Calculated properties

* elementary step *SiCl2I2 → *SiClI2 + *Cl on the Ni/Si-terminated (010) facet of NiSi in the cell setting with b < a < c: rev-vdW-DF2 (remark: not checked against measurements) reaction energy for separately adsorbed reactants and products -1.35 eV
* amorphous In-Ga-Zn oxide (In:Ga:Zn = 2:1:3), Zn atom (bonded to 4 O; 3.74 Å from the defect) at interstitial H (charge +1; as a hydroxyl; nearest metals Zn at 2.4 Å, Zn at 2.5 Å, Zn at 2.6 Å, Ga at 2.9 Å and Zn at 3.2 Å): LAK on r2SCAN geometries (remark: such values missed their lab check; a learned potential made the glass; includes a lasting rearrangement of the glass) ⁶⁷Zn C_Q -22.8 MHz